Simulation summary

compound; space group; case; theory; result
As3 Ga5 P2; I-4m2; -; LDA; electron effective mass m* 0.07 m₀
Al1 Cu1 Nb2; Pmmm; (001) biaxial strain, ε_∥ = +2%, ε_⊥ = 0; PET-MAD-S 1.6 (machine-learned potential); "strain energy E_s 13.05 meV atom⁻¹; average in-plane normal stress (+ tensile, − compressive) 6.280 GPa"